Calculated properties

## Pb₂ScO₃F [P4/nmm]
WC results
electron effective mass m*: 0.43 m_e